Simulation summary

the Ca-Ni compound Ca5Ni4 [C2/m] was studied in r2SCAN meta-GGA, where its real dielectric function ε_1(633 nm) equals -1.9 and its ε″(633 nm) equals 15.
iron palladium telluride (FePd6Te) [P4/mmm] was studied in r2SCAN meta-GGA, where its real dielectric function ε_1(633 nm) equals -7.6 and its ε″(633 nm) equals 31.
Sc5ON4 [Immm] was studied in r2SCAN meta-GGA, where its real dielectric function ε_1(633 nm) equals 2.0 and its ε″(633 nm) equals 0.49.
Within r2SCAN meta-GGA, the Nb-Ni-Ru-Ir compound NbNiRuIr [Pmmm] is found to have a real dielectric function ε_1(633 nm) of 12 and an ε″(633 nm) of 48.
the La-Y-Co-In compound La2YCoIn [P4/mmm] was studied in r2SCAN meta-GGA, where its real dielectric function ε_1(633 nm) equals 0.58 and its ε″(633 nm) equals 16.
Within r2SCAN meta-GGA, the Au-Ga compound Au8Ga [Immm] is found to have a real dielectric function ε_1(633 nm) of -13 and an ε″(633 nm) of 5.7.
the Mg-Hf-Zn compound MgHf5Zn6 [Immm] was studied in r2SCAN meta-GGA, where its real dielectric function ε_1(633 nm) equals 3.8 and its ε″(633 nm) equals 23.
Within r2SCAN meta-GGA, Nb3P [I-4] is found to have a real dielectric function ε_1(633 nm) of 0.27 and an ε″(633 nm) of 28.
Y6Bi2SbTe3 [C2/m] was studied in r²SCAN+rVV10, where its real dielectric function ε_1(633 nm) equals 7.8 and its ε″(633 nm) equals 5.3.
Within r2SCAN meta-GGA, the Sr-Cu-Al compound Sr3Cu2Al9 [Immm] is found to have a real dielectric function ε_1(633 nm) of -4.3 and an ε″(633 nm) of 24.
Within r2SCAN meta-GGA, erbium molybdenum carbide (ErMoC2) [Pnma] is found to have a real dielectric function ε_1(633 nm) of 4.1 and an ε″(633 nm) of 20.
calcium ruthenium boride (CaRu3B2) [P6/mmm] was studied in r2SCAN meta-GGA, where its real dielectric function ε_1(633 nm) equals -3.2 and its ε″(633 nm) equals 9.2.
the Cu-Au-In compound CuAu6In [Amm2] was studied in r2SCAN meta-GGA, where its real dielectric function ε_1(633 nm) equals -11 and its ε″(633 nm) equals 7.5.
the Mg-Pd-Al compound MgPd2Al2 [P-3m1] was studied in r2SCAN meta-GGA, where its real dielectric function ε_1(633 nm) equals -6.2 and its ε″(633 nm) equals 8.4.
scandium zirconium telluride (ScZr4Te8) [R-3m] was studied in r²SCAN+rVV10, where its real dielectric function ε_1(633 nm) equals 1.1 and its ε″(633 nm) equals 7.6.
Within r2SCAN meta-GGA, Y3Ga2Si3 [Cmcm] is found to have a real dielectric function ε_1(633 nm) of 1.9 and an ε″(633 nm) of 18.
the La-Ag compound La7Ag [Fm-3m] was studied in r2SCAN meta-GGA, where its real dielectric function ε_1(633 nm) equals -17 and its ε″(633 nm) equals 20.
the Ta-V-Rh compound Ta2V3Rh [P6_3/mmc] was studied in r2SCAN meta-GGA, where its real dielectric function ε_1(633 nm) equals 1.9 and its ε″(633 nm) equals 33.
Hf2As2TeS [Imm2] was studied in r2SCAN meta-GGA, where its real dielectric function ε_1(633 nm) equals 5.1 and its ε″(633 nm) equals 13.
neodymium palladium germanide (NdPdGe2) [Cmcm] was studied in r2SCAN meta-GGA, where its real dielectric function ε_1(633 nm) equals 0.47 and its ε″(633 nm) equals 17.
Within r2SCAN meta-GGA, scandium ruthenium silicide (Sc2Ru3Si) [P6_3/mmc] is found to have a real dielectric function ε_1(633 nm) of 0.14 and an ε″(633 nm) of 26.
the Pd-Au-In compound PdAuIn2 [P-3m1] was studied in r2SCAN meta-GGA, where its real dielectric function ε_1(633 nm) equals -13 and its ε″(633 nm) equals 9.9.
Mg3Pd2Al9 [Immm] was studied in r2SCAN meta-GGA, where its real dielectric function ε_1(633 nm) equals -12 and its ε″(633 nm) equals 39.
Within r2SCAN meta-GGA, the Nb-Zn compound Nb4Zn [Fmmm] is found to have a real dielectric function ε_1(633 nm) of -7.8 and an ε″(633 nm) of 22.